First-principles data

Crystal; Space group; System; Theory; Remark; Result
amorphous 4:2:3 indium-gallium-zinc oxide; -; "O atom (bonded to 2 In, 1 Ga and 1 Zn; 2.73 Å from the defect) at an O vacancy holding one H (charge -1; as H on metal; the missing O was bonded to 1 In, 1 Ga and 2 Zn; nearest metals Ga at 1.7 Å, Zn at 1.9 Å, Zn at 1.9 Å, In at 2.6 Å and Ga at 3.2 Å)"; LAK on r²SCAN geometries; "such values missed their lab check; a learned potential made the glass; metals trap two of the electrons, and in HSE06 such forms are almost never as stable as charge +1; the sign means little, as η is near 1"; C_Q (e²qQ/h) of ¹⁷O -2.56 MHz
a-GaZnO (Ga:Zn = 2:1); -; "O atom (bonded to 3 Ga; 2.90 Å from the defect) at interstitial H (charge -1; as H on metal; nearest metals Ga at 1.5 Å, Ga at 2.5 Å, Ga at 2.8 Å, Ga at 3.0 Å and Ga at 3.1 Å)"; HSE06 on r²SCAN geometries; "such values missed their lab check; a learned potential made the glass; usually not the lowest form at this charge"; C_Q (e²qQ/h) of ¹⁷O 5.63 MHz
nickel; Fm-3m; substitutional Nb (Ni site) at the 1/2⟨110⟩ dislocation of edge character, slip vector 1/2⟨110⟩ on (111), line sense along ⟨112⟩, one defect per 8.7 Å of dislocation length; r²SCAN on RPBE geometries; this method missed its lab check; dislocation binding energy Eb (Eb > 0 means attraction) 0.63 eV
zinc blende gallium(III) arsenide; F-43m; O–B complex (O_As–B_Ga), charge -1, Cs symmetry, atom: the defect's O, with 1 B and 1 Ga as neighbours; r2SCAN; -; B–O–Ga bond angle 141 deg